## Pt₅P₂ in C2/c, Ni-for-Pt substitution (site 3 of 3), x_Ni = 10%
HSE06 results
average DOS within approximately ±0.4 eV of the Fermi level: 0.305 states/eV per atom

## Hf₂ZrNbS₈ in P3̄m1, Sb-for-S substitution (site 1 of 4), sublattice concentration 1/24
rev-vdW-DF2 results
average DOS within approximately ±0.4 eV of the Fermi level: 0.320 states/eV per atom

## α-Sr₂CrO₄
r2SCAN results
average DOS within approximately ±0.4 eV of the Fermi level: 0.344 states/eV per atom
spin polarisation near the Fermi level: 99.98 %
largest on-site spin moment: 1.770 Bohr magnetons

## NbNi₅ in F4̄3m, W-for-Nb substitution, sublattice concentration 1/4
r2SCAN results
average DOS within approximately ±0.4 eV of the Fermi level: 0.822 states/eV per atom

## Ba₄SrCa₂ in R3̄m, Ta-for-Ca substitution, x_Ta = 25%
HSE12s results
average DOS within approximately ±0.4 eV of the Fermi level: 1.301 states/eV per atom

## Ca₃Pd₂Au₇ in C2/m
BEEF-vdW results
average DOS within approximately ±0.4 eV of the Fermi level: 0.380 states/eV per atom

## silver indium diselenide (AgInSe₂) in R3̄m
PBEsol results
average DOS within approximately ±0.4 eV of the Fermi level: 0.365 states/eV per atom

## FeZnO₃ in R3̄, Ga-for-Zn substitution, sublattice concentration 1/8
HSE06 results
average DOS within approximately ±0.4 eV of the Fermi level: 0.097 states/eV per atom
spin polarisation near the Fermi level: 100 %
total magnetic moment per cell: 33 Bohr magnetons
largest on-site spin moment: 4.121 Bohr magnetons

## Sc₄Cu₂GaAl in R3̄m, neutral Sc vacancy (14-fold site), 32-site supercell
PBEsol results
average DOS within approximately ±0.4 eV of the Fermi level: 0.771 states/eV per atom

## Ti₂Sn in P6₃/mmc
HSE12s results
remark: doubtful: the average over energy may be far from the value at the Fermi level itself, and can even change the other way
average DOS within approximately ±0.4 eV of the Fermi level: 0.472 states/eV per atom

## Cr3Si-type Ti₃Pt, Lu-for-Pt substitution, sublattice concentration 1/8
r2SCAN results
average DOS within approximately ±0.4 eV of the Fermi level: 1.136 states/eV per atom

## Ca₂PdCuP₂ in P6̄m2, Pt-for-Pd substitution, sublattice concentration 1/4
HSE06 results
remark: doubtful
average DOS within approximately ±0.4 eV of the Fermi level: 0.182 states/eV per atom